Hf₃CN₂ (Fmmm, orthorhombic); WC; density of states within about 0.4 eV of the Fermi level: 0.226 states/eV per atom
WMoAl₁₀ (P312, trigonal), substitutional zinc impurity at the aluminum site (ZnAl) (site 2 of 5), substituted fraction x = 1/30; DFT (PBEsol); density of states within about 0.4 eV of the Fermi level: 0.206 states/eV per atom
PdTeSe (P3m1); DFT (r2SCAN); density of states within about 0.4 eV of the Fermi level: 0.400 states/eV per atom
A15 Nb₃Ga; revTPSS; density of states within about 0.4 eV of the Fermi level: 1.267 states/eV per atom
Nb₃Sb (P4₂/mmc, tetragonal), substitutional zirconium impurity at the niobium site (ZrNb) (site 1 of 2), -2.4% biaxial strain in the (001) plane, 1/24 doping; DFT (r2SCAN); density of states within about 0.4 eV of the Fermi level: 0.545 states/eV per atom
PbNbO₃ (Pm3̄m, cubic); DFT (r2SCAN); density of states within about 0.4 eV of the Fermi level: 0.402 states/eV per atom
SnGe (R3̄m, rhombohedral), substitutional phosphorus impurity at the germanium site (PGe), 12.5% P doping; PBEsol+D3; density of states within about 0.4 eV of the Fermi level: 0.171 states/eV per atom
CSi3 (Pm); optB86b-vdW; density of states within about 0.4 eV of the Fermi level: 0.178 states/eV per atom
BaCdO₂ (P4/mmm, tetragonal); DFT (PBE) (remark: doubtful); density of states within about 0.4 eV of the Fermi level: 0.124 states/eV per atom
Al4PBi2Sb (P3m1), neutral Sb vacancy, 32-atom cell; PBE+D3(BJ); density of states within about 0.4 eV of the Fermi level: 0.227 states/eV per atom
Pd₂SeO (Fmmm, orthorhombic); DFT (LDA) (remark: doubtful); density of states within about 0.4 eV of the Fermi level: 0.480 states/eV per atom
Ge₉Sn₂Si (Cm, monoclinic); DFT (LDA); density of states within about 0.4 eV of the Fermi level: 0.056 states/eV per atom; energy of mixing from Ge3Si and Ge3Sn in the R3m structure: -1.311 meV/atom
InAl₂ (P3̄m1, trigonal); DFT (PBE); density of states within about 0.4 eV of the Fermi level: 0.449 states/eV per atom
famatinite-type Cu₃AsSe₄, substitutional zinc impurity at the copper site (ZnCu) (site 2 of 2), 16.7% Zn doping; PBE+D3; density of states within about 0.4 eV of the Fermi level: 0.408 states/eV per atom
KInSn (F4̄3m, cubic), substitutional lead impurity at the indium site (PbIn), substituted fraction x = 1/8; DFT (PBEsol); density of states within about 0.4 eV of the Fermi level: 0.161 states/eV per atom
Pt₃S₂Se₄ (P3̄m1, trigonal), neutral platinum-on-selenium antisite (PtSe) (site 2 of 2), supercell size: 36 atoms; PBE+D3(BJ); density of states within about 0.4 eV of the Fermi level: 0.208 states/eV per atom